Task: estimate the r²SCAN result for an O atom (bonded to 2 Ga and 1 Zn at 1.83 to 1.96 Å) in a-Ga-Zn-O (cation ratio Ga:Zn = 5:1) (defect-free, quenched sample 2) (remark: such values missed their lab check; a learned potential made the glass).
Answer: quadrupole coupling C_Q of ¹⁷O 5.11 MHz and field-gradient asymmetry η 0.59

Task: estimate the HSE06 on r2SCAN geometries result for an O atom (bonded to 2 In, 1 Ga and 1 Zn; 3.93 Å from the defect) at interstitial H (charge +1; as a hydroxyl; nearest metals Ga at 2.5 Å, Ga at 2.5 Å, In at 2.6 Å, Ga at 2.7 Å and In at 3.1 Å) in amorphous In-Ga-Zn oxide (In:Ga:Zn = 2:2:1) (remark: such values missed their lab check; a learned potential made the glass; the sign means little, as η is near 1).
Answer: quadrupole coupling C_Q of ¹⁷O 3.21 MHz